Simulation summary

NaCl-type ScS by DFT-r2SCAN → N(E) within ~0.2 eV of EF 0.516 states/eV per atom, average band velocity magnitude at EF 7.482 10⁵ m/s, orientationally averaged unscreened plasma frequency 6.708 eV, product of resistivity and electron mean free path, averaged over directions 8.611 10⁻¹⁶ Ω m²
Ba₂N (R3̄m) by DFT-PBE → N(E) within ~0.2 eV of EF 0.651 states/eV per atom, average band velocity magnitude at EF 2.777 10⁵ m/s
HfMoCN (P3m1) by DFT-r2SCAN → N(E) within ~0.2 eV of EF 0.361 states/eV per atom, average band velocity magnitude at EF 3.571 10⁵ m/s, orientationally averaged unscreened plasma frequency 3.504 eV, intraband plasma energy for polarisation parallel to the basal plane 4.218 eV, c-axis unscreened plasma energy 1.124 eV, product of resistivity and electron mean free path, averaged over directions 16.33 10⁻¹⁶ Ω m²
hcp Hf (P6₃/mmc), +1% biaxial strain parallel to (0001) by AM05 → N(E) within ~0.2 eV of EF 0.776 states/eV per atom, average band velocity magnitude at EF 4.049 10⁵ m/s, strain energy Es 2.808 meV/atom, mean biaxial stress (tension positive) 2.141 GPa
gamma-VH2 (Fm-3m), -1% biaxial strain in the (001) plane by DFT-PBEsol → N(E) within ~0.2 eV of EF 0.447 states/eV per atom, average band velocity magnitude at EF 3.592 10⁵ m/s, orientationally averaged unscreened plasma frequency 5.212 eV, intraband plasma energy for polarisation parallel to the basal plane 5.146 eV, c-axis unscreened plasma energy 5.343 eV, product of resistivity and electron mean free path, averaged over directions 7.025 10⁻¹⁶ Ω m²
rock-salt ZrC, +3% axial strain along [110] at fixed cross-section by DFT-PBEsol → N(E) within ~0.2 eV of EF 0.156 states/eV per atom, average band velocity magnitude at EF 5.391 10⁵ m/s, orientationally averaged unscreened plasma frequency 3.205 eV, product of resistivity and electron mean free path, averaged over directions 30.47 10⁻¹⁶ Ω m², strain energy Es 15.50 meV/atom, uniaxial tensile stress (negative in compression) 12.62 GPa
hexagonal close-packed Lu, +3% biaxial strain parallel to (0001) by DFT-PBEsol → N(E) within ~0.2 eV of EF 1.615 states/eV per atom, average band velocity magnitude at EF 3.171 10⁵ m/s, orientationally averaged unscreened plasma frequency 4.302 eV, intraband plasma energy for polarisation parallel to the basal plane 3.653 eV, c-axis unscreened plasma energy 5.369 eV, product of resistivity and electron mean free path, averaged over directions 9.851 10⁻¹⁶ Ω m²
Rh₂CuAl (P4/mmm), same cell size and shape as Pt₂CuAl by DFT-PBEsol → N(E) within ~0.2 eV of EF 1.214 states/eV per atom, average band velocity magnitude at EF 2.732 10⁵ m/s
Nb2Si2CN (P4mm) by DFT-PBE → N(E) within ~0.2 eV of EF 0.328 states/eV per atom
hcp Mg (P63/mmc), +1.5% biaxial strain in the (0001) plane by DFT-r2SCAN → N(E) within ~0.2 eV of EF 0.394 states/eV per atom, average band velocity magnitude at EF 9.293 10⁵ m/s, orientationally averaged unscreened plasma frequency 7.305 eV, intraband plasma energy for polarisation parallel to the basal plane 7.220 eV, c-axis unscreened plasma energy 7.473 eV, product of resistivity and electron mean free path, averaged over directions 10.73 10⁻¹⁶ Ω m²
AgAl (P2₁3), same cell size and shape as PdAl by optB86b-vdW → N(E) within ~0.2 eV of EF 0.241 states/eV per atom
tetragonal LaC2 (I4/mmm), at 4 GPa by DFT-PBE → N(E) within ~0.2 eV of EF 0.327 states/eV per atom, average band velocity magnitude at EF 7.396 10⁵ m/s
V₂AlC MAX phase (P6₃/mmc) by DFT-PBE → N(E) within ~0.2 eV of EF 0.581 states/eV per atom
TaRuNiAl (P4mm) by DFT-r2SCAN → N(E) within ~0.2 eV of EF 0.890 states/eV per atom, average band velocity magnitude at EF 3.014 10⁵ m/s, GH 62.80 GPa, modulus of elasticity (Hill average) 171.1 GPa, C11 266.8 GPa, C12 144.8 GPa
CaPd2Si2 (I4/mmm) by DFT (LDA) → N(E) within ~0.2 eV of EF 0.527 states/eV per atom
B19 WIr (Pmma), +1.5% biaxial strain parallel to (001) by DFT (LDA) → N(E) within ~0.2 eV of EF 0.610 states/eV per atom, average band velocity magnitude at EF 5.882 10⁵ m/s
Ti₄CN₃ (Pm3̄m) by DFT-PBE → N(E) within ~0.2 eV of EF 0.385 states/eV per atom
full-Heusler LiPd₂Ge, uniaxial strain ε = -2% along [001] by DFT-PBEsol → N(E) within ~0.2 eV of EF 0.457 states/eV per atom, average band velocity magnitude at EF 6.900 10⁵ m/s, orientationally averaged unscreened plasma frequency 6.992 eV, intraband plasma energy for polarisation parallel to the basal plane 7.213 eV, c-axis unscreened plasma energy 6.528 eV, product of resistivity and electron mean free path, averaged over directions 7.888 10⁻¹⁶ Ω m²
Ag (Fm-3m), +1.5% biaxial strain in the (001) plane by DFT-r2SCAN → N(E) within ~0.2 eV of EF 0.259 states/eV per atom, average band velocity magnitude at EF 14.69 10⁵ m/s, orientationally averaged unscreened plasma frequency 9.299 eV, intraband plasma energy for polarisation parallel to the basal plane 9.303 eV, c-axis unscreened plasma energy 9.291 eV, product of resistivity and electron mean free path, averaged over directions 8.532 10⁻¹⁶ Ω m²; vs experiment: unstrained Ag (Fm-3m): plasma energy 9.1 eV (Drude, interband term separate), plasma energy 9 eV, plasma energy 9.2 eV (optical constants)
NbMoCN (P3m1) by DFT-r2SCAN → N(E) within ~0.2 eV of EF 0.292 states/eV per atom, average band velocity magnitude at EF 3.446 10⁵ m/s, GH 198.2 GPa, modulus of elasticity (Hill average) 495.2 GPa, C11 506.1 GPa, C12 231.2 GPa
NbRu₂Al (Fm3̄m), external pressure of 9 GPa by DFT (LDA) → N(E) within ~0.2 eV of EF 0.096 states/eV per atom
TaVC (P3m1) by DFT-PBEsol → N(E) within ~0.2 eV of EF 0.390 states/eV per atom, average band velocity magnitude at EF 2.597 10⁵ m/s, GH 127.6 GPa, modulus of elasticity (Hill average) 327.1 GPa, C11 473.0 GPa, C12 149.9 GPa
LaRh₂B₂C (I4/mmm), same cell size and shape as LaNi₂B₂C by DFT-r2SCAN → N(E) within ~0.2 eV of EF 0.303 states/eV per atom, orientationally averaged unscreened plasma frequency 4.832 eV, intraband plasma energy for polarisation parallel to the basal plane 5.019 eV, c-axis unscreened plasma energy 4.436 eV, product of resistivity and electron mean free path, averaged over directions 12.88 10⁻¹⁶ Ω m², basal-plane ρλ 12.09 10⁻¹⁶ Ω m²
cubic Laves phase ZrMo₂, -2.4% biaxial strain parallel to (001) by RPBE → N(E) within ~0.2 eV of EF 0.544 states/eV per atom
ZrAg₂Zn (Fm3̄m), same cell size and shape as ZrCu₂Zn by r²SCAN+rVV10 → N(E) within ~0.2 eV of EF 0.279 states/eV per atom, average band velocity magnitude at EF 6.653 10⁵ m/s
AgCuAl3 (P3m1) by DFT (LDA) → N(E) within ~0.2 eV of EF 0.275 states/eV per atom
hexagonal VB₂, external pressure of 15 GPa by DFT-r2SCAN → N(E) within ~0.2 eV of EF 0.355 states/eV per atom, average band velocity magnitude at EF 5.404 10⁵ m/s, orientationally averaged unscreened plasma frequency 6.430 eV, intraband plasma energy for polarisation parallel to the basal plane 6.072 eV, c-axis unscreened plasma energy 7.091 eV, product of resistivity and electron mean free path, averaged over directions 7.028 10⁻¹⁶ Ω m²
rock-salt TiN (Fm-3m), at 4.5 GPa by DFT-PBE → N(E) within ~0.2 eV of EF 0.400 states/eV per atom, average band velocity magnitude at EF 7.346 10⁵ m/s, orientationally averaged unscreened plasma frequency 7.972 eV, product of resistivity and electron mean free path, averaged over directions 5.904 10⁻¹⁶ Ω m²; vs experiment: TiN (Fm-3m) at ambient pressure: plasma energy 7 eV
rock-salt ScSe, uniaxial strain ε = -0.75% along [110] by DFT-PBEsol → N(E) within ~0.2 eV of EF 0.587 states/eV per atom, average band velocity magnitude at EF 6.693 10⁵ m/s, orientationally averaged unscreened plasma frequency 6.111 eV, product of resistivity and electron mean free path, averaged over directions 9.373 10⁻¹⁶ Ω m², strain energy Es 0.300 meV/atom, uniaxial tensile stress (negative in compression) -0.640 GPa
NaCl-type SnAs, uniaxial strain ε = +1% along [001] by DFT-PBEsol → N(E) within ~0.2 eV of EF 0.313 states/eV per atom, average band velocity magnitude at EF 14.98 10⁵ m/s, orientationally averaged unscreened plasma frequency 8.866 eV, intraband plasma energy for polarisation parallel to the basal plane 8.892 eV, c-axis unscreened plasma energy 8.812 eV, product of resistivity and electron mean free path, averaged over directions 9.277 10⁻¹⁶ Ω m²
Al₂Sn (Fm3̄m) by DFT-r2SCAN (remark: doubtful) → N(E) within ~0.2 eV of EF 0.247 states/eV per atom
TiAl (Pnma), on the lattice of TiSi by DFT-PBE → N(E) within ~0.2 eV of EF 0.822 states/eV per atom